DFT results

* Li4TiO4 (No. 63), valence-band holes: HSE06 + SOC Seebeck coefficient at 600 K and a carrier concentration of 1e+18 cm⁻³ 844 μV K⁻¹, Seebeck coefficient at 600 K and a carrier concentration of 1e+19 cm⁻³ 646 μV K⁻¹, Seebeck coefficient at 600 K and a carrier concentration of 1e+20 cm⁻³ 448 μV K⁻¹, Seebeck coefficient at 600 K and a carrier concentration of 1e+21 cm⁻³ 254 μV K⁻¹
* CaCuAsO4 (No. 74), CB electrons: r2SCAN + SOC highest power factor normalised by the relaxation time at 300 K 4.0 ×10¹⁰ W/(m K² s), highest power factor normalised by the relaxation time at 600 K 11 ×10¹⁰ W/(m K² s), highest power factor normalised by the relaxation time at 900 K 19 ×10¹⁰ W/(m K² s)
* La3Re2O10 (C2/m): HSE06 ε∞ 5.53, refr. index 2.35, optical anisotropy Δn 0.472, normal-incidence reflectivity from ε∞ 0.163, electronic polarizability 28.8 Å³ per formula unit
* BiFe2ScO6 (No. 146), at a temperature of 300 K: r2SCAN+U phonon thermal conductivity along the a axis 4.2 W/(m·K), κL along b 4.2 W/(m·K), lattice thermal conductivity along [001] 3.9 W/(m·K)
* Re4Si7 (No. 8), CB electrons: HSE06 + SOC peak relaxation-time-normalized power factor at 300 K with S at least 100 μV K⁻¹ in absolute value 8.1 ×10¹⁰ W/(m K² s)
* AuS (No. 12), CB electrons: HSE06 + SOC highest power factor normalised by the relaxation time at 300 K 12 ×10¹⁰ W/(m K² s), highest power factor normalised by the relaxation time at 600 K 28 ×10¹⁰ W/(m K² s), highest power factor normalised by the relaxation time at 900 K 47 ×10¹⁰ W/(m K² s)
* SiTe (Cmc21), electrons: HSE06 + SOC highest power factor normalised by the relaxation time at 300 K 6.7 ×10¹⁰ W/(m K² s), highest power factor normalised by the relaxation time at 600 K 19 ×10¹⁰ W/(m K² s), highest power factor normalised by the relaxation time at 900 K 40 ×10¹⁰ W/(m K² s)
* Sr3O2(AsO4) (No. 36): r2SCAN and HSE06 max. polar LO freq. 827 1/cm
* rock salt ScSb (No. 225): r²SCAN λe-ph 0.10, share of the total EPC constant due to the three lowest-frequency phonon branches 32 %, Tc 0.00 K, anisotropic Tc 0.00 K, electronic specific heat coefficient γ including electron-phonon enhancement 0.74 mJ/(K² mol of formula units), spin-summed density of states at the Fermi energy 0.14 per eV per atom
* NaCaSiO3(OH) (P21): r²SCAN C46 5.8 GPa
* LaScS3 (Pnma), at 600 K: r²SCAN median mean free path of heat carriers 6.1 nm, median vg (heat carriers) 2.5 km/s, median phonon scattering time for heat-carrying modes 2.4 ps
* erniggliite (Tl2SnAs2S6): r2SCAN + SOC (remark: The undoped crystal's own electrons and holes change the coefficient by 10 μV/K or more up to 10¹⁸ per cm³ at 900 K, and the second set's often at heavier doping and lower temperature too. Those values hang on the gap, and on giving electrons and holes the same relaxation time. r2SCAN usually makes a gap too narrow. HSE06 gives these bands a gap of 1.64 eV) intrinsic electrical conductivity divided by the relaxation time at 900 K 0.0053 ×10¹⁸ per Ω m s